DFT results

formula; symmetry; case; method; remark; defect formation energy [eV]
Sn3ZrS8; R-3m, no. 166; neutral Zr self-interstitial, vs. pure elements, 24 atoms/cell; RPBE; doubtful: it includes the strain energy of another functional's geometry; -3.6
W4Ge3Si5; Cm, no. 8; neutral Si-on-Ge antisite defect (site 1 of 3), vs. pure elements, 36 atoms/cell; DFT (PBEsol); -; -0.7
Sn2GeSi5; Cm, no. 8; neutral Si-site vacancy (site 3 of 3), vs. pure elements, 32 atoms/cell; DFT (PBE); -; 1.8
Al5CuNi; R3m, no. 160; neutral Al-site vacancy (site 3 of 5), vs. pure elements, 28 atoms/cell; MACE-MPA-0 (machine-learned potential); -; 0.8
In6AlPAs6; P1; neutral P interstitial, 28-atom cell, from the pure elements; DFT (r2SCAN); -; 2.2
Mg3CaH8; Immm, no. 71; neutral Mg-site vacancy (site 2 of 2), vs. pure elements, 24 atoms/cell; DFT (r2SCAN); -; 3.4
InP; I-4m2; neutral Li interstitial, under +2% of biaxial strain in the (001) plane, 32-atom cell, In-rich; LAK; doubtful: it includes the strain energy of another functional's geometry; 0.6
Mo2Se3Te; P3m1, no. 156; neutral Se-site vacancy (site 3 of 3), 24-atom supercell at -1.5% equibiaxial strain parallel to (0001), pure elements as reservoirs; PBE+D2; doubtful: it includes the strain energy of another functional's geometry; 2.9
hafnium silicon telluride; P4/nmm, no. 129; neutral Hf-site vacancy, vs. pure elements, 24 atoms/cell; optB88-vdW; doubtful: it includes the strain energy of another functional's geometry; 4.0
hexagonal cadmium(II) sulfide; -; neutral F interstitial, supercell of 36 atoms, under cadmium-rich conditions; revPBE+D3(BJ); doubtful: it includes the strain energy of another functional's geometry; -1.1
TiZrBa2O6; Fm-3m, no. 225; neutral Ba-site vacancy, vs. pure elements, 40 atoms/cell; DFT (r2SCAN); -; 9.7
rock-salt tin monotelluride; -; neutral Te-site vacancy, supercell of 32 atoms, under tellurium-rich conditions; DFT (PBE); doubtful; 1.7